{"formula": "ZrW2MoN4", "sg": "P2/m", "case": "-0.8% uniaxial strain along [100]", "xc": "PBEsol", "theoretical band gap [eV]": 0.00}